Within TASK, the (110) facet of SnHgCa$_2$ (space group Fm$\bar{3}$m) (film thickness 16.0 Å) is found to have a valence band maximum below the vacuum level of 2.7 eV. Within PBEsol, a cobalt substitutional on palladium (CoPd) (site 1 of 4) in Al$_9$Pd$_{13}$ (space group P$\bar{3}$m1) (1 in every 26 substituted) is found to have a substitution energy of 1.5 eV. Ni substituting for Ru (site 3 of 3) in Ru6RhAl7 (space group P4/mmm) (16.7% Ni) was studied in LDA, where its density of electronic states g(E) within roughly 0.4 eV on either side of the Fermi level equals 0.595 states/eV per atom. Cr$_3$B$_2$ (space group P4/mbm) was studied in PBEsol, where its density of electronic states g(E) within roughly 0.2 eV on either side of the Fermi level equals 0.765 states/eV per atom, its G$_{VRH}$ equals 217.4 GPa, its Hill-averaged Young's modulus equals 532.2 GPa, its elastic tensor component C$_{11}$ equals 623.7 GPa, its elastic tensor component C$_{12}$ equals 165.8 GPa and its elastic tensor component C$_{13}$ equals 192.1 GPa. The (001) facet of RuSeTe (space group P2$_1$/c) (film thickness 12.3 Å) was studied in optB86b-vdW, where its valence band maximum below the vacuum level equals 4.9 eV. Within r2SCAN+rVV10, Cd$_2$Re$_5$MnGe$_4$ (space group Cmmm) (remark: not the ground state; doubtful: the cell and its end members may not have kept one structure) is found to have an energy of mixing ΔE$_{mix}$ (reference states: Mn$_3$CdGe$_2$ and Re$_3$CdGe$_2$, both in space group P6/mmm) of -24.89 meV per atom. Within PBEsol, Cu$_2$K$_2$Cs$_8$O$_4$TeS (space group I4/mmm) is found to have an energy of mixing ΔE$_{mix}$ (reference states: Cs$_4$KCuO$_2$Te and Cs$_4$KCuO$_2$S, both in space group P4/mmm) of -0.803 meV per atom. Within MACE-MPA-0 (machine-learned potential), PbSnSe2 (space group C2/m) is found to have an atomic volume of 29 A^3/atom. Within OFR2, TaHf$_4$C$_5$ (space group R$\bar{3}$m) is found to have a density of electronic states g(E) within roughly 0.4 eV on either side of the Fermi level of 0.196 states/eV per atom. The (110) facet of AgPd$_2$Hf (space group P4/mmm) (film thickness 4.8 Å) was studied in LDA (remark: doubtful: it includes the strain energy of another functional's geometry), where its surface formation energy equals 1.7 J/m^2. A phosphorus substitutional on sulfur (PS) in Cu$_2$CaGeS$_4$ (space group I$\bar{4}$2m) (1 in every 16 substituted) was studied in r2SCAN, where its total magnetization of the cell equals 1 μ_B and its max. atomic spin moment m$_s$ equals 0.169 μ_B. NiPdCo$_3$ (space group Cmcm) was studied in PBEsol, where its density of electronic states g(E) within roughly 0.2 eV on either side of the Fermi level equals 0.868 states/eV per atom, its spin polarisation near the Fermi level equals -65.58 % and its max. atomic spin moment m$_s$ equals 1.801 μ_B.